Simulation summary

With r2SCAN with HSE06 band edges, we obtain for an In-on-Ga antisite in GaInZn₃O₆ (R3m) (defect formation energy minimized over growth conditions) an energy of defect formation with the Fermi level at the gap centre of 0.56 eV.
With DFT-HSE06, we obtain for Li on Ga's site next to Li on Ga's site in β-Ga2O3 (C2/m) an E_bind for E_F at midgap (> 0 is attractive) of -0.44 eV and an E_bind for neutral defects (> 0 is attractive) of 1.99 eV.
Calculations on an O-on-Sb antisite in ZnLaSbO (P4/nmm) (defect formation energy minimized over growth conditions) with r2SCAN with HSE06 band edges yield an energy of defect formation with the Fermi level at the gap centre of 1.38 eV.
With r2SCAN+rVV10 with HSE06 band edges, we obtain for a substitutional Cr impurity at the As site in arsenic triselenide (C2/m) (4i site at (0.3, 0, 0.86), under the growth conditions most favorable for the defect) an energy of defect formation with the Fermi level at the gap centre of -0.09 eV.